{"compound": "Sr8Pd5Au", "space_group": "I-4", "method": "DFT-r2SCAN", "resistivity times mean free path along worst axis [×10⁻¹⁶ Ω m²]": 33.0}